Calculated properties

compound; symmetry; system; theory; remark; result
3C-CSi; F-43m; interstitial hydrogen atom next to oxygen replacing carbon, most favourable atomic arrangement for each defect charge; HSE06 hybrid DFT; not checked against measurements; "hydrostatic strain-induced shift in formation energy for charge state q = +1 at ΔV/V = -1.5%, with EF at the valence band maximum 75 meV; hydrostatic strain-induced shift in formation energy for charge state q = +1 at ΔV/V = +1.5%, with EF at the valence band maximum -81 meV; ΔEf at -2% biaxial strain in the (001) plane, lowest-energy defect orientation, q = +1, EF = E_VBM -50 meV; ΔEf at +2% biaxial strain in the (001) plane, lowest-energy defect orientation, q = +1, EF = E_VBM -136 meV; change in defect formation energy at -1% strain under uniaxial stress along [110] for charge state +1, most favorable orientation, Fermi level at the VBM 35 meV; change in defect formation energy at +1% strain under uniaxial stress along [110] for charge state +1, most favorable orientation, Fermi level at the VBM -59 meV"
diamond cubic Si; Fd-3m; interstitial vanadium (V, which isn't a vacancy), in its lowest form at each charge; HSE06 hybrid DFT; "the spin is unsure; a doubtful electronic state"; "hydrostatic strain-induced shift in formation energy for charge state q = +1 at ΔV/V = -1.5%, with EF at the valence band maximum 69 meV; hydrostatic strain-induced shift in formation energy for charge state q = +1 at ΔV/V = +1.5%, with EF at the valence band maximum -66 meV; strain-induced shift in formation energy under -2% in-plane biaxial strain on (001), q = +1, EF = E_VBM 196 meV; strain-induced shift in formation energy under +2% in-plane biaxial strain on (001), q = +1, EF = E_VBM 46 meV; ΔE^f (q = +1, EF = Ev, σ ∥ [110], ε = -1%) 98 meV; ΔE^f (q = +1, EF = Ev, σ ∥ [110], ε = +1%) 14 meV"
wurtzite GaN; P63mc; Ni on Ga's site, in its lowest form at each charge; HSE06 hybrid DFT; not checked against measurements; "hydrostatic strain-induced shift in formation energy for charge state q = -1 at ΔV/V = -1.5%, with EF at the valence band maximum 31 meV; hydrostatic strain-induced shift in formation energy for charge state q = -1 at ΔV/V = +1.5%, with EF at the valence band maximum -33 meV; strain-induced shift in formation energy under +2% in-plane biaxial strain on (001), q = -1, EF = E_VBM -190 meV; change in defect formation energy at -1% strain under uniaxial stress along [100] for charge state -1, most favorable orientation, Fermi level at the VBM -47 meV; change in defect formation energy at +1% strain under uniaxial stress along [100] for charge state -1, most favorable orientation, Fermi level at the VBM -59 meV"
monoclinic HfO2; P2_1/c; manganese replacing hafnium, most favourable atomic arrangement for each defect charge; HSE06 hybrid DFT; "the supercell may bias an open shell's anisotropy; not checked against measurements"; "hydrostatic strain-induced shift in formation energy for charge state q = -2 at ΔV/V = -1.5%, with EF at the valence band maximum 97 meV; hydrostatic strain-induced shift in formation energy for charge state q = -2 at ΔV/V = +1.5%, with EF at the valence band maximum -75 meV; strain-induced shift in formation energy under -2% in-plane biaxial strain on (001), q = -2, EF = E_VBM 282 meV; strain-induced shift in formation energy under +2% in-plane biaxial strain on (001), q = -2, EF = E_VBM -233 meV; ΔE^f (q = -2, EF = Ev, σ ∥ [100], ε = -1%) 98 meV; ΔE^f (q = -2, EF = Ev, σ ∥ [100], ε = +1%) -100 meV"
α-quartz O2Si; P3_221; lead replacing silicon, most favourable atomic arrangement for each defect charge; HSE06 hybrid DFT; not checked against measurements; "change in defect formation energy at -1.5% volumetric strain under hydrostatic deformation, charge state 0 46 meV; change in defect formation energy at +1.5% volumetric strain under hydrostatic deformation, charge state 0 -40 meV; ΔE_form (-2% biaxial strain, (001) plane, q = 0) 114 meV; ΔE_form (+2% biaxial strain, (001) plane, q = 0) -108 meV; formation enthalpy change of the defect in charge state 0 with uniaxial loading along [100] to -1% strain, preferred orientation -8 meV; formation enthalpy change of the defect in charge state 0 with uniaxial loading along [100] to +1% strain, preferred orientation -45 meV"
wurtzite AlN; P63mc; Si on Al's site next to a vacancy of Al, in its lowest form at each charge; HSE06 hybrid DFT; not checked against measurements; "change in defect formation energy at -1.5% volumetric strain under hydrostatic deformation, charge state 0 1 meV; change in defect formation energy at +1.5% volumetric strain under hydrostatic deformation, charge state 0 -16 meV; ΔE_form (-2% biaxial strain, (001) plane, q = 0) -29 meV; ΔE_form (+2% biaxial strain, (001) plane, q = 0) -90 meV; formation enthalpy change of the defect in charge state 0 with uniaxial loading along [100] to -1% strain, preferred orientation -20 meV; formation enthalpy change of the defect in charge state 0 with uniaxial loading along [100] to +1% strain, preferred orientation -37 meV"
C; Fd-3m; substitutional arsenic dopant, most favourable atomic arrangement for each defect charge; HSE06 hybrid DFT; -; "hydrostatic strain-induced shift in formation energy for charge state q = +1 at ΔV/V = -1.5%, with EF at the valence band maximum 483 meV; hydrostatic strain-induced shift in formation energy for charge state q = +1 at ΔV/V = +1.5%, with EF at the valence band maximum -470 meV; ΔEf at -2% biaxial strain in the (001) plane, lowest-energy defect orientation, q = +1, EF = E_VBM 1290 meV; ΔEf at +2% biaxial strain in the (001) plane, lowest-energy defect orientation, q = +1, EF = E_VBM -838 meV; change in defect formation energy at -1% strain under uniaxial stress along [110] for charge state +1, most favorable orientation, Fermi level at the VBM 332 meV; change in defect formation energy at +1% strain under uniaxial stress along [110] for charge state +1, most favorable orientation, Fermi level at the VBM -211 meV"
beta-N4Si3; -; interstitial carbon atom, most favourable atomic arrangement for each defect charge; HSE06 hybrid DFT; "the supercell may bias an open shell's anisotropy; not checked against measurements"; "change in defect formation energy at -1.5% volumetric strain under hydrostatic deformation, charge state 0 122 meV; change in defect formation energy at +1.5% volumetric strain under hydrostatic deformation, charge state 0 -121 meV; ΔE_form (-2% biaxial strain, (001) plane, q = 0) 256 meV; ΔE_form (+2% biaxial strain, (001) plane, q = 0) -245 meV; formation enthalpy change of the defect in charge state 0 with uniaxial loading along [100] to -1% strain, preferred orientation -18 meV; formation enthalpy change of the defect in charge state 0 with uniaxial loading along [100] to +1% strain, preferred orientation -86 meV"